First-principles data

tetragonal ordered AlP0.25As0.5Sb0.25 [I-42m, No. 121], +3% strain applied along the [100] axis by r2SCAN -> atomic volume 24.0 Å3/atom
orthorhombic MnFeCoSn [Pmmm, No. 47], fixed MnCoRuSn cell by OFR2 -> theoretical E_gap 0.00 eV